DFT results

Crystal	System	Theory	Remark	Result
N-decorated O vacancy near the interface of amorphous Al2O3 on amorphous In3GaZn2O8	within non-crystalline In3GaZn2O8, 2.6 Å from interface no. 1	HISS	one site in one model; a metastable level in HSE06; the same calculation in HSE06 missed its lab check	+1/0 CTL referenced to the VBM of amorphous In3GaZn2O8 1.47 eV
extra O atom at an interstitial site near the amorphous HfO2/amorphous In3GaZn2O8 interface	in amorphous HfO2, 5.9 Å away from interface 1, relaxed coordination 2 × Hf + 1 × O in charge state +2 and 3 × Hf in charge state -2	HISS	one site in one model; a metastable level in HSE06; the glass itself may hold the carrier; the same calculation in HSE06 missed its lab check	0/-1 CTL referenced to the VBM of amorphous In3GaZn2O8 2.31 eV